- clean Si(001)-2×1, strained by −1.5% in its plane, neutral N atom on Si's site, 2.29 nm² cell: HSE06-D3(BJ)//r2SCAN+rVV10 (remark: r2SCAN+rVV10 missed its lab check; includes a rearrangement of the surface; its electronic state is in doubt) energy change on moving the atom from the ninth layer to the top layer -2.22 eV, E_seg(9→3), inter-row site, negative = favourable 0.19 eV, third-layer segregation energy under a dimer row, referenced to the ninth layer, negative if favourable -1.28 eV, ΔE_seg (L9 → L4, trough site between dimer rows), <0 favourable 0.13 eV, E_seg, 9th → 4th layer, under a dimer row (negative if favorable) -1.26 eV, energy of the atom in the sixth layer relative to the ninth layer 0.15 eV
- clean Si(001)-(2×1) under +3.0% biaxial strain, neutral Ga atom on Si's site, 2.51 nm² cell: HSE06-D3(BJ)//r2SCAN+rVV10 (remark: r2SCAN+rVV10 missed its lab check; a bare dimer is flat rather than buckled in some state; a structure isn't fully relaxed; its electronic state is in doubt; on this stretched face a flat dimer may be lower; the reference has a trapped carrier, so it depends on that one's depth) energy change on moving the atom from the ninth layer to the top layer -1.37 eV, segregation energy from layer 9 to layer 2, negative if favorable -0.83 eV, E_seg(9→3), inter-row site, negative = favourable -0.64 eV, ΔE_seg (L9 → L4, trough site between dimer rows), <0 favourable -0.45 eV, energy of the atom in the sixth layer relative to the ninth layer -0.18 eV